{"formula": "La3Co3Bi", "sg": "P63/m", "case": "(0001) surface, 6.3 Å film", "xc": "DFT (r2SCAN)", "⟨dNN⟩ [Å]": 2.348, "geometric slab thickness excluding atomic radii [Å]": 4.580, "min. internuclear distance [Å]": 2.068}
{"formula": "AlB2-type niobium diboride", "case": "Te dopant on a B site, 1 in 16", "xc": "optPBE-vdW", "mean density of states in a window of roughly ±0.4 eV centred on EF [states/eV per atom]": 0.439}